Simulation summary

* NaSrFeF₆ in P2₁2₁2₁: r2SCAN+U Na-site V_zz 0.68 ×10²¹ V/m², (V_xx − V_yy)/V_zz at the Na site 0.44, modulus of the sodium nuclear quadrupole coupling e²Qq/h 1.72 MHz, highest pure quadrupole resonance frequency of sodium 0.888 MHz, Sr-site V_zz -2.36 ×10²¹ V/m², (V_xx − V_yy)/V_zz at the Sr site 0.41
* Ti₅NbBi₂ in I4/mmm: DFT-r2SCAN nearest-neighbour bond length d(Ti–Nb) 2.88 Å, nearest-neighbour spacing d(Ti–Ti) 2.88 Å, nearest-neighbour bond length d(Ti–Bi) 2.96 Å
* Y₂SeF₄ in R3̄m: DFT-r2SCAN V/N 14.3 Å3/atom
* LiPt7 in Fm-3m: DFT-r2SCAN average Bader charge of Li 0.87 e, average Bader charge of Pt -0.12 e